First-principles data

| formula | symmetry | functional | remark | result |
|---|---|---|---|---|
| PtYLa | P4/nmm, No. 129 | r²SCAN | - | interband ε2 (0.5 eV) 30; interband ε2 (0.75 eV) 12; interband ε2 (1 eV) 13; interband ε2 (1.25 eV) 18; interband ε2 (1.5 eV) 21; interband ε2 (2 eV) 17 |
| Zr2FeAu | P4/mmm | r²SCAN | - | largest spin moment within a sphere 2.12 μB |
| vanadium monotelluride | P4/nmm, No. 129 | r²SCAN+rVV10 | - | sizes of spin moments (with spin-orbit coupling, V) 1.74 μB |
| In3CuMg12 | P4/mmm, No. 123 | r²SCAN | - | nearest neighbours (Mg–Cu) 2.94 Å; nearest neighbours (Mg–Mg) 2.94 Å; nearest neighbours (Mg–In) 3.13 Å |
| SnIn3Tl3I8 | R-3m, No. 166 | r²SCAN+rVV10 | - | energy above hull 54 meV/atom; cohesive energy 2.56 eV/atom; density 5.32 g/cm³; formation energy with spin-orbit coupling -0.510 eV/atom |
| indium selenoiodide | P3m1, No. 156 | r²SCAN+rVV10 | - | hole mass (in the ab plane) 2.1 m_e; hole mass (along c) 0.44 m_e |
| Au2InGaTe4 | I-4 | r²SCAN+rVV10 | - | absorption of a small sphere in water (400 to 700 nm) 11 μm²/μm³; absorption of a small sphere in water (700 to 1350 nm) 3.2 μm²/μm³ |
| Ba6O5F | C2/m, No. 12 | r²SCAN | - | width of hyperbolic range 0.00 eV; mean interband ε2 from 800 to 2500 nm 0.19 |
| GaAu6CuBa2 | R-3m, No. 166 | r²SCAN | - | plasma frequency 4.17 eV; rms Fermi velocity 6.64 ×10⁵ m/s; resistivity times mean free path 19.7 ×10⁻¹⁶ Ω m²; lowest plasma frequency 3.26 eV; highest plasma frequency 4.56 eV; resistivity times mean free path along best axis 16.8 ×10⁻¹⁶ Ω m² |
| BiCe2Rb3Te6 | C2/m, No. 12 | r²SCAN+rVV10 | - | mean electron effective mass 44.00 m_e |
| Fe3Cr2V(PO4)6 | P1 | r²SCAN+U | - | energy above hull 46 meV/atom; density 3.51 g/cm³ |
| C20H15AuN2Sn | C2/c, No. 15 | r²SCAN+rVV10 | - | electrons per atom (filled shells, Sn 5s) 1.0; band centre from the valence band top (filled shells, Sn 5s) -6.66 eV; electrons per atom (filled shells, Sn 5p) 1.6; band centre from the valence band top (filled shells, Sn 5p) -3.09 eV; electrons per atom (filled shells, C 2p) 2.9; band centre from the valence band top (filled shells, C 2p) -3.79 eV |
| Ga5Ir2 | C2/c, No. 15 | r²SCAN | - | absorption of a small sphere in water (400 to 700 nm) 9.9 μm²/μm³; absorption of a small sphere in water (700 to 1350 nm) 3.4 μm²/μm³ |
| Ga2PdLi | Fm-3m, No. 225 | r²SCAN | metallic, and in good metals electrons carry most of the heat | electronic thermal conductivity by Wiedemann Franz at 300 K 69 W/(m K); bulk over shear modulus 3.03; longitudinal sound speed 4.45 km/s; transverse sound speed 2.13 km/s; mean sound speed 2.39 km/s; Debye temperature 294 K; minimum lattice thermal conductivity 0.82 W/(m K) |
| Al7Au3Ce | R-3c, No. 167 | r²SCAN | - | bulk modulus 107 GPa |
| WTl2OF5 | I4mm, No. 107 | r²SCAN+U+rVV10 | - | mean electron effective mass 0.74 m_e |